At the GGA-PBEsol level, cubic AgPdYMg (space group F-43m, #216) shows a lowest ω_opt(Γ) (< 0 if imaginary) of 72.20 cm-1, an electron-phonon mass enhancement parameter λ of 0.674 and an electronic MFP λe (T = 300 K) of 4.807 nm. According to rVV10, SiBr4 (space group I-42m) (at 2 GPa) has a lowest ω_opt(Γ) (< 0 if imaginary) of 62.42 cm-1. At the r²SCAN level, tetragonal SnAl2Te (space group I-42d, #122) shows a lowest ω_opt(Γ) (< 0 if imaginary) of 63.50 cm-1, a ⟨ε∞⟩ of 11.44 and a static refractive index n(0) averaged over directions of 3.383. According to GGA-PBEsol, BeZn3Te4 (space group I-42m) (+2% biaxial strain in the (001) plane, other dimensions held) has a lowest ω_opt(Γ) (< 0 if imaginary) of 62.08 cm-1, a ⟨ε∞⟩ of 8.692, a static refractive index n(0) averaged over directions of 2.948 and a double refraction (ne − no) of -0.035. According to r²SCAN, CsCl-type H4NF (+1.5% [110]/[001] shear strain) has a lowest ω_opt(Γ) (< 0 if imaginary) of 231.9 cm-1. According to MACE-MPA-0 (machine-learned potential), tetragonal Ga6PtCa (space group P4/mmm, #123) has a lowest ω_opt(Γ) (< 0 if imaginary) of 44.89 cm-1. According to PET-OMat-S (machine-learned potential), BaAg5 (space group F-43m) has a lowest ω_opt(Γ) (< 0 if imaginary) of 41.06 cm-1. According to HSEsol, rhombohedral ordered InP0.75Sb0.25 (space group R3m, #160) has a lowest ω_opt(Γ) (< 0 if imaginary) of 34.26 cm-1. At the GGA-PBEsol level, cubic ZnPdRhCd (space group F-43m, #216) shows a lowest ω_opt(Γ) (< 0 if imaginary) of 152.2 cm-1. At the r²SCAN level, orthorhombic Al2In3As4Sb (space group Imm2, #44) shows a lowest ω_opt(Γ) (< 0 if imaginary) of 43.25 cm-1. According to MACE-MPA-0 (machine-learned potential), ZnZr3N4 (space group I4/mmm) has a lowest ω_opt(Γ) (< 0 if imaginary) of 94.02 cm-1. At the BEEF-vdW level, Ga2NP (space group P3m1) shows a lowest ω_opt(Γ) (< 0 if imaginary) of 57.55 cm-1. At the PET-OMat-S (machine-learned potential) level, monoclinic Nb4Zr (space group C2/m, #12) shows a lowest ω_opt(Γ) (< 0 if imaginary) of 74.68 cm-1. At the HSE level, rhombohedral SnCaS3 (space group R-3c, #167) shows a lowest ω_opt(Γ) (< 0 if imaginary) of -136.9 cm-1. At the r²SCAN level, trigonal Sn3Pb3S2Se4 (space group P-3m1, #164) (uniaxial [1-100] strain of +2.25%) shows a lowest ω_opt(Γ) (< 0 if imaginary) of -59.38 cm-1. At the HSE level, SrNi2As2 (space group I4/mmm) (+3% biaxial strain in the (100) plane, other dimensions held) shows a lowest ω_opt(Γ) (< 0 if imaginary) of -48.44 cm-1. At the PET-OMat-S (machine-learned potential) level, rhombohedral ZrHfSiP (space group R3m, #160) shows a lowest ω_opt(Γ) (< 0 if imaginary) of 140.6 cm-1. At the r²SCAN level, Ag5BiF8 (space group C2/m) shows a lowest ω_opt(Γ) (< 0 if imaginary) of -44.15 cm-1, a ⟨ε∞⟩ of 3.314 and a static refractive index n(0) averaged over directions of 1.821. At the r²SCAN level, rhombohedral Zn4BeS4Te (space group R3m, #160) shows a lowest ω_opt(Γ) (< 0 if imaginary) of 38.10 cm-1. According to HSE, monoclinic ordered Ge0.25Si0.75 (space group P2/m, #10) (-0.5% isotropic strain within the (010) plane) has a lowest ω_opt(Γ) (< 0 if imaginary) of 83.03 cm-1. At the PBEsol+D3(BJ) level, Rb4ClBr3 (space group Pm-3m) (-2.4% uniaxial strain along [110]) shows a lowest ω_opt(Γ) (< 0 if imaginary) of 26.72 cm-1. At the r²SCAN level, tetragonal RaLi2SiSe4 (space group I-42m, #121) shows a lowest ω_opt(Γ) (< 0 if imaginary) of 57.26 cm-1, a ⟨ε∞⟩ of 4.749, a static refractive index n(0) averaged over directions of 2.179 and a double refraction (ne − no) of 0.010. According to r²SCAN, orthorhombic ordered Sn0.75Ge0.25O2 (space group Pmmm, #47) has a lowest ω_opt(Γ) (< 0 if imaginary) of 89.92 cm-1, a directionally averaged lattice thermal conductivity κL at 300 K of 20.82 W/mK and a directionally averaged lattice thermal conductivity at 300 K without isotope scattering of 21.49 W/mK. At the DFT-LDA level, cubic Al3Ca (space group Fm-3m, #225) shows a lowest ω_opt(Γ) (< 0 if imaginary) of 185.8 cm-1.